Calculated properties

PET-OMat, harmonic (on a structure that the potential relaxed and DFT didn't) run on GdGaWO6 in P21 finished: minimum optical mode frequency at Γ from a machine-learning force field (MLFF, imaginary modes negative) = 86 cm⁻¹, MLIP highest zone-center phonon frequency without the non-analytical correction = 896 cm⁻¹, lowest vibrational wavenumber among modes that double the unit cell (machine-learned force field, negative when imaginary) = 40 cm⁻¹, most negative phonon frequency (MLIP, 0 if no imaginary modes) = 0 cm⁻¹, highest phonon frequency from a machine-learned interatomic potential = 946 cm⁻¹, ⟨ωph⟩ (ML potential) = 348 cm⁻¹